First-principles data

r2SCAN with HSE06 band edges predicts that an As-on-P antisite defect (As_P) in orthorhombic BeSiAsP (I212121, orthorhombic) (at the chemical potential limit most favorable to the defect) has a formation energy with Fermi level in mid gap of 0.03 eV. r2SCAN+rVV10 with HSE06 band edges gives a substitutional I impurity at the Te site (I_Te) in hexagonal MoTe2 (P-6m2, hexagonal) (2h position, fractional coordinates 1/3, 2/3, 0.08, in the growth environment where the defect forms most easily) a formation energy with Fermi level in mid gap of 1.54 eV. r2SCAN with HSE06 band edges predicts that a substitutional Mg impurity at the In site (Mg_In) in rhombohedral In2(CN2)3 (R-3c, rhombohedral) (in equilibrium with the competing phases the host would decompose into) (remark: further charges may be stable) has a formation energy with Fermi level in mid gap of 1.09 eV. r2SCAN with HSE06 band edges predicts that a vacancy on the Hf sublattice (V_Hf) in hexagonal Hf2N2Se (P63/mmc, hexagonal) (at the chemical potential limit most favorable to the defect) has a formation energy with Fermi level in mid gap of 5.42 eV. r2SCAN with HSE06 band edges predicts that a substitutional Ca impurity at the Rb site (Ca_Rb) in scheelite-type RbIO4 (in equilibrium with the competing phases the host would decompose into) (remark: further charges may be stable) has a formation energy with Fermi level in mid gap of 0.19 eV. r2SCAN+rVV10 with HSE06 band edges gives P vacancy in AgScP2Se6 (P-31c) (in the growth that favours it most) a formation energy with Fermi level in mid gap of 1.92 eV. r2SCAN with HSE06 band edges predicts that a substitutional Li impurity at the Zn site (Li_Zn) in monoclinic ZnRhF5 (C2/c, monoclinic) (at the chemical potential limit most favorable to the defect) (remark: further charges may be stable) has a formation energy with Fermi level in mid gap of -0.29 eV. r2SCAN+rVV10 with HSE06 band edges gives a substitutional Na impurity at the K site (Na_K) in antifluorite K2PtCl6 (in equilibrium with the competing phases the host would decompose into) a formation energy with Fermi level in mid gap of 0.66 eV.